compound  symmetry  case  functional  remark  energy of substitution [eV]
hexagonal TaMoS2Se2  P-6m2  Bi atom occupying a Ta lattice site (Bi_Ta), site fraction 1/4  PET-OMat-S (machine-learned potential)  doubtful: it includes the strain energy of another functional's geometry  4.89
rhombohedral tantalum carbide (Ta4C3)  R3m  N atom occupying a C lattice site (N_C) (site 1 of 3), site fraction 1/12  MACE-MPA-0 (machine-learned potential)  -  -0.58
tetragonal scandium gallium aluminum arsenide (ScGaAl2As4)  I4/mmm  O atom occupying an As lattice site (O_As) (next to 2 Al, 2 Ga and 2 Sc), site fraction 1/16  DFT (PBEsol)  -  -3.26
Zr2InC MAX phase  -  Al atom occupying an In lattice site (Al_In), site fraction 1/8  DFT (PBEsol)  -  0.33
diamond (C)  -  substitutional B (B_C), site fraction 1/54  DFT (PBEsol)  doubtful  1.18
Nb2Cd3P4  P-43m  Mg substituting for Cd, 1 in 12  DFT (r2SCAN)  -  -0.98
Hf3ZrSe8  P-3m1  Cl substituting for Se (site 3 of 4), 1 in 24  SevenNet-l3i5+D3(BJ) (machine-learned potential)  -  -0.75
θ-CuGa2  P4/mmm  Ni atom occupying a Cu lattice site (Ni_Cu), site fraction 1/8  PET-OMat-S (machine-learned potential)  -  -0.75
TiMoS2Se2  P3m1  P substituting for Se (next to 3 Ti), 1 in 8  rev-vdW-DF2  -  1.70
cubic K3SbTe4  I-43m  As atom occupying a Te lattice site (As_Te), site fraction 1/16  DFT-LDA  doubtful: it includes the strain energy of another functional's geometry  1.62
Ge2SbGaTe5  P3m1  Bi substituting for Sb, 1 in 4  rev-vdW-DF2  -  -0.17
WMoS3Se  R3m  As substituting for Se, under -1.5% of biaxial strain in the (0001) plane (on the ordered crystal's own axes), 1 in 4  rev-vdW-DF2  -  1.56